Computed values

Task: estimate the HSE06 on r2SCAN geometries result for an In atom (neighbours O at 2.09, 2.10, 2.15, 2.18 and 2.27 Å; nearest metal Ga at 3.15 Å; 2.42 Å from the defect) at an O vacancy (charge +1; the missing O was bonded to 2 In and 2 Zn; nearest metals Zn at 1.8 Å, In at 2.0 Å, Zn at 2.1 Å, In at 2.4 Å and Ga at 3.4 Å) in amorphous InGaZnO4 quenched at 270 K/ps (remark: a learned potential made the glass; it may ionize in a larger cell; this form is never the stable one in HSE06).
Answer: spin-up minus spin-down s-electron count in the atomic PAW sphere 0.008 electrons, p-projected spin density integrated over the atomic PAW sphere 0.001 electrons and d spin density integrated over the atom's PAW sphere 0.002 electrons